DFT results

NaLiY₂S₄ in P1, no. 1, Cm ordered phase by GGA-PBEsol (remark: doubtful: it relaxed to a cell whose proportions differ from the given one's by over 8%) => relative energy vs. C2/m ordering 22.41 meV/atom
wurtzite boron phosphide by LDA => B_0 172 GPa [observed: BP (F-43m): bulk modulus 173 GPa]
MgZnO₂ in Cm, no. 8, +3% equibiaxial strain in (001) by GGA-PBEsol => harmonic average of the effective mass of holes over crystal directions 0.817 mₑ, energy relative to the unstrained structure 11.16 meV/atom, mean in-plane stress σ_∥ (positive = tensile) 5.044 GPa
CdMgTe₂ in P3m1, no. 156 by GGA-PBEsol => ρ_calc 4.809 g/cm3, average nearest-neighbour interatomic distance 2.796 angstrom, unit-cell parameter a 4.576 angstrom, cell parameter along the c axis 7.462 angstrom, average Mg-site bond length (4 nearest neighbors) 2.789 angstrom
AgInTe2 in P-4m2, at 1.5 GPa by GGA-PBEsol => frequency of the lowest Γ-point optical mode (negative values denote imaginary frequencies) 12.69 cm^-1
ZrNbGe₂ in Immm, no. 71 by PET-MAD-S 1.6 (machine-learned potential) => Γ-point frequency of the computational cell's topmost phonon branch 276.1 cm^-1
rock-salt ZrS in Fm-3m by r²SCAN (remark: doubtful: it includes the strain energy of another functional's geometry) => formation enthalpy -1.6 eV/atom
HgZnSe₂ in P3m1, no. 156, -0.5% equibiaxial strain in (0001) by Stillinger-Weber (force field) => V/N 25 Å3/atom
Al3InP4 in P-43m, +1% uniaxial strain along [001] by PBE+D3(BJ) => energy relative to the unstrained structure 0.522 meV/atom, σ (uniaxial, tension positive) 0.776 GPa
Ga6N5P in P-6m2 by LDA (remark: doubtful: the gap is so narrow that the bands may be inverted) => harmonic average of the effective mass of holes over crystal directions 0.305 mₑ
Co₈Si₃Ge in Pm, no. 6, FM state by GGA-PBEsol (remark: doubtful) => formation enthalpy -0.5 eV/atom
Li₃PS₂Se₂ in P-42m, no. 111, Cmm2 ordering, 57% unlike pairs by LDA (remark: doubtful: the cells may differ in a second way, such as a distortion that only some of them made, so their differences needn't come from the stated change) => V/N 20 Å3/atom